First-principles data

crystal, symmetry, functional, result
chrysoberyl-type BeCr2O4, -, r2SCAN+U, ⟨V_Bader⟩(Be) 1.4 Å^3; ⟨V_Bader⟩(Cr) 7.7 Å^3; ⟨V_Bader⟩(O) 11.7 Å^3
Ti8GaGe2, "C2/m, monoclinic", r2SCAN meta-GGA, ⟨V_Bader⟩(Ti) 13.8 Å^3; ⟨V_Bader⟩(Ga) 23.1 Å^3; ⟨V_Bader⟩(Ge) 23.9 Å^3
Ba3V4(PO4)6, "P21, monoclinic", r2SCAN+U, ⟨V_Bader⟩(Ba) 24.3 Å^3; ⟨V_Bader⟩(V) 7.9 Å^3; ⟨V_Bader⟩(P) 2.8 Å^3; ⟨V_Bader⟩(O) 14.7 Å^3
V12Pt3Si, Pmmm, r2SCAN meta-GGA, ⟨V_Bader⟩(V) 10.9 Å^3; ⟨V_Bader⟩(Pt) 22.3 Å^3; ⟨V_Bader⟩(Si) 18.0 Å^3
YSc2PdO, "P4/mmm, tetragonal", r2SCAN meta-GGA, ⟨V_Bader⟩(Y) 15.7 Å^3; ⟨V_Bader⟩(Sc) 12.6 Å^3; ⟨V_Bader⟩(Pd) 36.3 Å^3; ⟨V_Bader⟩(O) 11.9 Å^3
Ac2Cu2O5, "C2/m, monoclinic", r2SCAN+U, ⟨V_Bader⟩(Cu) 12.8 Å^3; ⟨V_Bader⟩(Ac) 21.2 Å^3; ⟨V_Bader⟩(O) 14.0 Å^3
LaMgPt, "P21/m, monoclinic", r2SCAN meta-GGA, ⟨V_Bader⟩(La) 23.3 Å^3; ⟨V_Bader⟩(Mg) 7.7 Å^3; ⟨V_Bader⟩(Pt) 39.2 Å^3
C28H20Cl6N4, "P-1, triclinic", r2SCAN+rVV10, ⟨V_Bader⟩(C) 9.9 Å^3; ⟨V_Bader⟩(H) 6.2 Å^3; ⟨V_Bader⟩(N) 15.4 Å^3; ⟨V_Bader⟩(Cl) 30.7 Å^3
MgAuBi, "F-43m, cubic", r2SCAN+rVV10, ⟨V_Bader⟩(Mg) 7.2 Å^3; ⟨V_Bader⟩(Au) 32.4 Å^3; ⟨V_Bader⟩(Bi) 32.8 Å^3
β-Mn-type Mo3Co2N, -, r2SCAN meta-GGA, ⟨V_Bader⟩(Mo) 13.4 Å^3; ⟨V_Bader⟩(Co) 12.3 Å^3; ⟨V_Bader⟩(N) 8.3 Å^3
BaMgSbF, "P4/nmm, tetragonal", r2SCAN+rVV10, ⟨V_Bader⟩(Ba) 26.2 Å^3; ⟨V_Bader⟩(Mg) 7.3 Å^3; ⟨V_Bader⟩(Sb) 53.8 Å^3; ⟨V_Bader⟩(F) 15.2 Å^3
Li2MnSnS4, "Pc, monoclinic", r2SCAN meta-GGA, ⟨V_Bader⟩(Li) 3.7 Å^3; ⟨V_Bader⟩(Mn) 14.3 Å^3; ⟨V_Bader⟩(Sn) 18.3 Å^3; ⟨V_Bader⟩(S) 34.2 Å^3
ScNiGaN, P4/nmm, r2SCAN meta-GGA, ⟨V_Bader⟩(Sc) 10.0 Å^3; ⟨V_Bader⟩(Ni) 12.4 Å^3; ⟨V_Bader⟩(Ga) 15.2 Å^3; ⟨V_Bader⟩(N) 14.2 Å^3
Tl3HgZn2F9, "P-3m1, trigonal", r2SCAN meta-GGA, ⟨V_Bader⟩(Tl) 25.8 Å^3; ⟨V_Bader⟩(Hg) 16.8 Å^3; ⟨V_Bader⟩(Zn) 8.4 Å^3; ⟨V_Bader⟩(F) 13.1 Å^3
Cu2Au3, "I4/mmm, tetragonal", r2SCAN meta-GGA, ⟨V_Bader⟩(Cu) 10.9 Å^3; ⟨V_Bader⟩(Au) 18.0 Å^3
TaNiAu, C2/m, r2SCAN meta-GGA, ⟨V_Bader⟩(Ta) 13.7 Å^3; ⟨V_Bader⟩(Ni) 12.8 Å^3; ⟨V_Bader⟩(Au) 18.6 Å^3
Sr8Ni, "Fm-3m, cubic", r2SCAN meta-GGA, ⟨V_Bader⟩(Sr) 48.6 Å^3; ⟨V_Bader⟩(Ni) 61.9 Å^3
GdIrGe2, "Immm, orthorhombic", r2SCAN meta-GGA, ⟨V_Bader⟩(Gd) 17.2 Å^3; ⟨V_Bader⟩(Ir) 22.7 Å^3; ⟨V_Bader⟩(Ge) 18.4 Å^3
Ba2MnPt4Ga3, "P-4m2, tetragonal", r2SCAN meta-GGA, ⟨V_Bader⟩(Ba) 24.0 Å^3; ⟨V_Bader⟩(Mn) 13.9 Å^3; ⟨V_Bader⟩(Pt) 25.9 Å^3; ⟨V_Bader⟩(Ga) 15.2 Å^3
YZr3Fe8, "R3m, rhombohedral", r2SCAN meta-GGA, ⟨V_Bader⟩(Y) 14.2 Å^3; ⟨V_Bader⟩(Zr) 15.0 Å^3; ⟨V_Bader⟩(Fe) 15.6 Å^3
BaLa(BO3)2, "R-3, rhombohedral", r2SCAN meta-GGA, ⟨V_Bader⟩(Ba) 25.5 Å^3; ⟨V_Bader⟩(La) 19.2 Å^3; ⟨V_Bader⟩(B) 1.7 Å^3; ⟨V_Bader⟩(O) 18.1 Å^3
PbTa3S6, P63/mcm, r2SCAN meta-GGA, ⟨V_Bader⟩(Pb) 27.6 Å^3; ⟨V_Bader⟩(Ta) 13.1 Å^3; ⟨V_Bader⟩(S) 24.6 Å^3
CeEuPt2Ge4, "Amm2, orthorhombic", r2SCAN meta-GGA, ⟨V_Bader⟩(Ce) 21.5 Å^3; ⟨V_Bader⟩(Eu) 19.7 Å^3; ⟨V_Bader⟩(Pt) 23.4 Å^3; ⟨V_Bader⟩(Ge) 19.6 Å^3
Y3Mg3CuAuAl, "P-6, hexagonal", r2SCAN meta-GGA, ⟨V_Bader⟩(Y) 18.0 Å^3; ⟨V_Bader⟩(Mg) 8.9 Å^3; ⟨V_Bader⟩(Cu) 41.0 Å^3; ⟨V_Bader⟩(Au) 40.6 Å^3; ⟨V_Bader⟩(Al) 41.5 Å^3